Computed values

Within HSE06 hybrid DFT, the tetragonal RbK2H2F(110) surface (I4/mmm) (5.6 Å thin film) is found to have a surface energy of 0.14 J/m2.
Within SevenNet-l3i5 (machine-learned potential), the (110) surface of Hf4TiN5 (I4/m) (5.0 Å film) is found to have a surface energy of 2.15 J/m2.
the monoclinic Sc3SiTe2(010) surface (C2/m) (6.0 Å thin film) was studied in HSE12 (remark: doubtful: it includes the strain energy of another functional's geometry), where its surface energy equals 1.50 J/m2.
the tetragonal V8Pt(101) surface (I4/mmm) (5.7 Å thin film) was studied in MEAM (force field), where its surface energy equals 2.65 J/m2.
the tetragonal MgPtGa3(100) surface (I4mm) (7.6 Å thin film) was studied in MS-B86bl (remark: doubtful: it includes the strain energy of another functional's geometry), where its surface energy equals 0.93 J/m2.
Within HSE06 hybrid DFT, the orthorhombic ordered VTa0.5Nb0.5O4(010) surface (Immm) (9.8 Å thin film) (remark: doubtful: it includes the strain energy of another functional's geometry) is found to have a surface energy of 1.38 J/m2.
Within r2SCAN meta-GGA, the trigonal TlSbTeO6(11-20) surface (P312) (7.9 Å thin film) is found to have a surface energy of 0.89 J/m2.
Within MS-PBEl, the tetragonal SnS(110) surface (I4/m) (11.8 Å thin film) (remark: doubtful: it includes the strain energy of another functional's geometry) is found to have a surface energy of 0.03 J/m2.
the orthorhombic NaNiO2(100) surface (Pmmn) (4.2 Å thin film) was studied in r2SCAN meta-GGA, where its surface energy equals 1.91 J/m2.
Within SevenNet-l3i5 (machine-learned potential), the orthorhombic ZrTa2C(100) surface (Cmmm) (7.2 Å thin film) is found to have a surface energy of 1.45 J/m2.
The (11-20) surface of Mg2YCu2Ge2 (R-3m) (10.5 Å film) was studied in DFT (PBEsol), where its surface energy equals 1.23 J/m2.
Within HSE06 hybrid DFT, the hexagonal TiSe(11-20) surface (P-6m2) (6.7 Å thin film) (remark: doubtful: it includes the strain energy of another functional's geometry) is found to have a surface energy of 1.20 J/m2.
Within DFT (PBEsol), the (110) surface of InGaSSe (Pmn21) (11.8 Å film) (remark: doubtful: the cells may differ in a second way, such as a distortion that only some of them made, so their differences needn't come from the stated change) is found to have a surface energy of 0.29 J/m2.
Within DFT (PBEsol), the tetragonal ScPt2In(110) surface (P4/mmm) (12.1 Å thin film) is found to have a surface energy of 1.02 J/m2.
the hexagonal Ta2CN(11-20) surface (P-6m2) (7.4 Å thin film) was studied in DFT-LDA (remark: doubtful: it includes the strain energy of another functional's geometry), where its surface energy equals 3.35 J/m2.
the tetragonal Pd2AuCu3(110) surface (P4/mmm) (4.3 Å thin film) was studied in HSE12s (remark: doubtful: it includes the strain energy of another functional's geometry), where its surface energy equals 1.22 J/m2.
Within DFT (PBEsol), the tetragonal ZrNb4Mn5(110) surface (P4/mmm) (4.3 Å thin film) is found to have a surface energy of 2.50 J/m2.
Within PET-OMat-S (machine-learned potential), the (11-20) surface of V2PdAgS4 (P-3m1) (6.2 Å film) is found to have a surface energy of 0.89 J/m2.
the tetragonal BaAl2Sn2(100) surface (P4/nmm) (10.1 Å thin film) was studied in DFT (PBEsol), where its surface energy equals 0.52 J/m2.
the orthorhombic Zn2NBr(100) surface (Pna21) (15.5 Å thin film) was studied in DFT-LDA (remark: doubtful: it includes the strain energy of another functional's geometry), where its surface energy equals 0.78 J/m2.
the orthorhombic RuWO5(110) surface (Amm2) (5.4 Å thin film) was studied in TM (remark: doubtful: it includes the strain energy of another functional's geometry), where its surface energy equals 0.62 J/m2.
The (100) surface of BaCu2Sb2 (P4/nmm) (4.6 Å film) was studied in HSE06 hybrid DFT (remark: doubtful: it includes the strain energy of another functional's geometry), where its surface energy equals 0.61 J/m2.
Within HSE06 hybrid DFT, the rhombohedral ScHf2Rh4Zn(10-10) surface (R-3m) (3.9 Å thin film) (remark: doubtful: it includes the strain energy of another functional's geometry) is found to have a surface energy of 2.03 J/m2.
the monoclinic PtPd3Ag2(001) surface (P21/m) (8.4 Å thin film) was studied in HSE06 hybrid DFT (remark: doubtful: it includes the strain energy of another functional's geometry), where its surface energy equals 1.27 J/m2.
Within vdW-DF2, the (010) surface of LaRuSi2 (P21/m) (6.1 Å film) (remark: doubtful: it includes the strain energy of another functional's geometry) is found to have a surface energy of 1.04 J/m2.
the monoclinic Hf3Zr2Ti2N7(100) surface (C2/m) (9.8 Å thin film) was studied in r2SCAN meta-GGA, where its surface energy equals 2.13 J/m2.
Within DFT (PBEsol), the tetragonal CaNiSb2(100) surface (P4/nmm) (8.6 Å thin film) is found to have a surface energy of 0.73 J/m2.
Within PET-OMat-S (machine-learned potential), the (10-10) surface of MnCoGe (P63/mmc) (13.9 Å film) is found to have a surface energy of 1.78 J/m2.
Within WC, the tetragonal NbRh5In4(110) surface (P4/mmm) (8.6 Å thin film) (remark: doubtful: it includes the strain energy of another functional's geometry) is found to have a surface energy of 1.58 J/m2.
Within DFT (PBEsol), the hexagonal Ba2Ag3In6(10-10) surface (P-62m) (14.9 Å thin film) is found to have a surface energy of 0.66 J/m2.
Within DFT (PBEsol), the trigonal Ti2TaC2N(10-10) surface (P-3m1) (8.0 Å thin film) is found to have a surface energy of 3.77 J/m2.
Experimentally, Co (Fm-3m) has a mean surface energy of 1.95 J/m² (solid at melting point). the fcc Co(111) surface (14.0 Å thin film) was studied in DFT-LDA (remark: doubtful: it includes the strain energy of another functional's geometry), where its surface energy equals 2.69 J/m2.